Within DFT-r2SCAN, ordered Ba0.5Ca0.5Mg4Y [P3m1] is found to have an electronic density of states near the Fermi level (within about 0.4 eV) of 0.781 states/eV per atom. Lanthanum substituting for platinum (LaPt) in PtHfSe4 [P-3m1] (substitution level 1/4) was studied in r2SCAN+D3(BJ) (remark: doubtful), where its electronic density of states near the Fermi level (within about 0.4 eV) equals 0.189 states/eV per atom. ordered Mo0.25W0.75Te2 [Pm] was studied in LDA+SOC, where its electronic density of states near the Fermi level (within about 0.4 eV) equals 0.309 states/eV per atom. Neutral interstitial nitrogen (N(i)) in Ag (27-atom supercell) was studied in WC (remark: doubtful: the k-mesh, or the interpolation on it, may be too coarse), where its electronic density of states near the Fermi level (within about 0.4 eV) equals 0.328 states/eV per atom. LiC6 [P6/mmm] was studied in PBE+D3(BJ), where its electronic density of states near the Fermi level (within about 0.4 eV) equals 0.152 states/eV per atom. Within DFT-PBE, zinc substituting for platinum (ZnPt) (site 2 of 2) in ordered PtGe0.5Si0.5 [P2_1/m] (Zn doping level: 25%) is found to have an electronic density of states near the Fermi level (within about 0.4 eV) of 0.296 states/eV per atom. ZrSiO [P4/nmm] was studied in DFT-PBEsol, where its electronic density of states near the Fermi level (within about 0.4 eV) equals 0.201 states/eV per atom. MoP [P3m1] was studied in DFT-PBEsol, where its electronic density of states near the Fermi level (within about 0.4 eV) equals 0.385 states/eV per atom. Within DFT-r2SCAN, Si3CGe2 [Cm] is found to have an electronic density of states near the Fermi level (within about 0.4 eV) of 0.064 states/eV per atom. Within DFT-PBEsol, NiPtSi2 [P4mm] (remark: doubtful: the average over energy may be far from the value at the Fermi level itself, and can even change the other way) is found to have an electronic density of states near the Fermi level (within about 0.4 eV) of 0.247 states/eV per atom. Within DFT-r2SCAN, a neutral hafnium vacancy (VHf) in ordered Hf0.2Ti0.8N [R-3m] (40-atom supercell) is found to have an electronic density of states near the Fermi level (within about 0.4 eV) of 0.369 states/eV per atom. Within DFT-PBEsol, a neutral B vacancy (site 2 of 2) in FeNiB2 [I-4m2] (32-atom cell) is found to have an electronic density of states near the Fermi level (within about 0.4 eV) of 0.498 states/eV per atom, a DOS spin polarization near EF of -35.76 %, a net magnetic moment of the simulation cell (spin only) of 9.573 Bohr magnetons and a largest on-site spin moment of 1.628 Bohr magnetons.